Calculated properties

SnGe2S3 (space group Immm) / DFT (PBEsol) / volume 20.5 A^3/atom